Computed values

Task: estimate the r²SCAN result for Ta₁₀Nb₅HgBi₂ intermetallic (space group #123).
Answer: bulk modulus B_0 84 GPa

Q: What does r²SCAN give for zirconium nitride (Zr₅N₆) (space group #164)?
A: The bulk modulus B_0 is 227 GPa.

Q: What does r²SCAN give for BaCaSn₂ intermetallic (space group #31)?
A: The bulk modulus B_0 is 35 GPa.

Task: estimate the r²SCAN result for IrZn₂ intermetallic (space group #139).
Answer: bulk modulus B_0 173 GPa

Q: What does r2SCAN+rVV10 give for As₆BaLa₇SSe (space group #47)?
A: The bulk modulus B_0 is 68 GPa.

Task: estimate the r²SCAN result for molybdenum iridium boride (Mo₂Ir₂B) (space group #194).
Answer: bulk modulus B_0 309 GPa

Task: estimate the r²SCAN result for Ag₃K₂LiS₈Sb₂ (space group #81).
Answer: bulk modulus B_0 33 GPa

Task: estimate the r²SCAN result for α-nickel(II) sulfide (space group #194).
Answer: bulk modulus B_0 113 GPa
Measurements on it find a bulk modulus of 156 GPa (NiAs type, isothermal, powder XRD).

Q: What does r²SCAN give for calcium indium oxide (Ca₃InO) (space group #221)?
A: The bulk modulus B_0 is 54 GPa.

Task: estimate the r2SCAN+rVV10 result for Be₄Se₃Te (space group #31).
Answer: bulk modulus B_0 75 GPa

Task: estimate the PBEsol result for tantalum molybdenum boride (TaMoB₂) (space group #12).
Answer: bulk modulus B_0 314 GPa

Q: What does r2SCAN+rVV10 give for ruthenium bismuth antimonide (Ru₃BiSb₅) (space group #31)?
A: The bulk modulus B_0 is 127 GPa.